Task: estimate the HSE12 result for LaPd2Au4 (I4/mmm) (on the lattice of SrPd2Au4).
Answer: electronic DOS in a window of about ±0.2 eV centered on the Fermi energy 0.325 states/eV per atom

Q: What does BLYP give for CaVO2H (P4/mmm, #123) (remark: not the ground state; doubtful)?
A: The electronic DOS in a window of about ±0.2 eV centered on the Fermi energy is 0.451 states/eV per atom.

Task: estimate the HISS result for β-SrSi2 (I41/amd).
Answer: electronic DOS in a window of about ±0.2 eV centered on the Fermi energy 0.250 states/eV per atom

Task: estimate the HSE12 result for Ti4CuGaC2 (P-6m2, #187).
Answer: electronic DOS in a window of about ±0.2 eV centered on the Fermi energy 0.493 states/eV per atom

Task: estimate the r²SCAN result for VPdNi2Ge2 (P4mm, #99) (under 5 GPa pressure).
Answer: electronic DOS in a window of about ±0.2 eV centered on the Fermi energy 0.833 states/eV per atom

Task: estimate the GGA-PBEsol result for LaRuC2 (Amm2, #38).
Answer: electronic DOS in a window of about ±0.2 eV centered on the Fermi energy 0.449 states/eV per atom, Fermi velocity averaged over the Fermi surface 3.644 10⁵ m/s, direction-averaged ω_p 3.578 eV and direction-averaged ρλ 16.67 10⁻¹⁶ Ω m²

Q: What does HISS+SOC give for HfNbRh6 (P4/mmm, #123)?
A: The electronic DOS in a window of about ±0.2 eV centered on the Fermi energy is 0.368 states/eV per atom.

Q: What does r²SCAN give for ScHf3N2S2 (P3m1, #156)?
A: The electronic DOS in a window of about ±0.2 eV centered on the Fermi energy is 0.349 states/eV per atom.

Q: What does HSE give for CuGeP2 (I-42d, #122)?
A: The electronic DOS in a window of about ±0.2 eV centered on the Fermi energy is 0.443 states/eV per atom.

Task: estimate the SCAN result for ZrTiSe3Te (P3m1).
Answer: electronic DOS in a window of about ±0.2 eV centered on the Fermi energy 0.212 states/eV per atom

Q: What does r²SCAN give for VCu (P4/mmm, #123) (with the lattice vectors of VPt)?
A: The electronic DOS in a window of about ±0.2 eV centered on the Fermi energy is 1.244 states/eV per atom and the Fermi velocity averaged over the Fermi surface is 3.239 10⁵ m/s.

Q: What does vdW-DF3-opt1 give for AuAsTe4 (C2/m, #12) (uniaxially strained by +1.5% along [100])?
A: The electronic DOS in a window of about ±0.2 eV centered on the Fermi energy is 0.520 states/eV per atom, the ΔE vs. the undeformed cell is 0.707 meV per atom and the uniaxial stress (tension positive) is 0.572 GPa.